EtOH adsorbed on Si(111), with one H on each top Si atom, coverage 0.87 per nm², intact by r²SCAN+rVV10 → min. nonbonded d(H···H), adsorbate-surface 2.10 Å
SiHMe3 adsorbed on TiN(111), with a full layer of NH in the places of the next N, coverage 1.08 per nm², intact by r²SCAN+rVV10 (remark: an idealized termination) → min. nonbonded d(H···H), adsorbate-surface 2.11 Å
SiHMe3 adsorbed on β-Si3N4(0001) with 6.0 F and 6.0 NH per nm², coverage 0.67 per nm², intact by r²SCAN+rVV10 → min. nonbonded d(H···H), adsorbate-surface 2.10 Å
Mo(NMe2)4 adsorbed on amorphous SiO2 with 4.1 Si-CH3 per nm², coverage 0.69 per nm², intact by r²SCAN+rVV10 (remark: one small patch, and a learned potential made the glass) → min. nonbonded d(H···H), adsorbate-surface 2.20 Å
pyrrole adsorbed on Si0.5Ge0.5(100)-(2×1), with one H on each dimer atom, coverage 0.82 per nm², intact by r²SCAN+rVV10 (remark: one random arrangement of the alloy) → min. nonbonded d(H···H), adsorbate-surface 1.94 Å
SiH3(NMe2) adsorbed on 4H-SiC(0001), with one H on each top Si atom, coverage 1.02 per nm², intact by r²SCAN+rVV10 → min. nonbonded d(H···H), adsorbate-surface 2.37 Å
Hf(NMe2)4 adsorbed on GaN(0001), with NH2 on three in four of the top Ga atoms and NH3 on the rest, coverage 0.95 per nm², intact by r²SCAN+rVV10 (remark: the slab has an unscreened polarization field) → min. nonbonded d(H···H), adsorbate-surface 2.06 Å, largest Hf-N bond length change, adsorbed minus free molecule 0.026 Å
tBuCOOH adsorbed on diamond(100)-(2×1), with one H on each dimer atom, coverage 0.99 per nm², intact by r²SCAN+rVV10 → min. nonbonded d(H···H), adsorbate-surface 2.20 Å